Computed values

Within BLYP, the (11-20) surface of Pb4SnSe5 [R-3m] (8.6 Å film) (remark: doubtful: it includes the strain energy of another functional's geometry) is found to have a surface energy σ of 0.08 J/m².
The (110) surface of quaternary Heusler AlCoFeV [#216] (6.0 Å film) was studied in PBEsol, where its work function φ equals 4.80 eV.
The (100) surface of VNbAsP [#44] (6.6 Å film) was studied in PBE, where its work function φ equals 4.64 eV.
Within PBEsol, a (001) film of Sr2VO4 (about 13 Å thick, with Ca for the outermost Sr) is found to have a mean NN distance of 2.076 Å, a thickness between the outermost atoms of 10.18 Å and a nearest-neighbour distance from a substitution site to the rest of the slab of 2.476 Å.
Within PBEsol, Si2SnC [#157] is found to have a cell volume per atom of 17.2 Å3/atom.
The (10-10) surface of HfZrC2 [R-3m] (4.8 Å film) was studied in PBE, where its DOS within ~0.2 eV of EF equals 0.900 states/eV per atom.
Within PBEsol, a neutral germanium-site vacancy (V_Ge) (6-fold site) in SnGe2SeTe2 [#156] (24-atom cell, from the pure elements) (remark: doubtful: it includes the strain energy of another functional's geometry) is found to have an energy of formation of 0.83 eV.
The (001) surface of NaCl-type YSe (17.1 Å film) was studied in PBEsol, where its surface energy σ equals 0.53 J/m².
A neutral H interstitial in delafossite CuScO2 [R-3m] (28-atom cell, from the pure elements) was studied in PBE, where its energy of formation equals 0.93 eV.
Vanadium replacing germanium in SnGeO4 [#65] (1 in 4) was studied in PBE, where its total spin moment per cell equals 1 μB and its largest on-site spin moment equals 1.106 μB.
Within PBEsol, the (11-20) surface of CoNiSi4 [R-3m] (5.7 Å film) is found to have a work function φ of 4.94 eV.
Within PBE, palladium replacing copper (Pd_Cu) in Al5CuMoW [#123] (1 in 4) is found to have a unit-cell edge length a of 3.804 Å, a c-axis length of 8.259 Å, an average distance from the dopant site to its 12 nearest neighbors of 2.743 Å and a relative change in mean atomic volume of 0.911 %.